Computed values

AuAlS2 (P42/m), (101) surface, 8.3 Å film by r²SCAN -> electron affinity 3.70 eV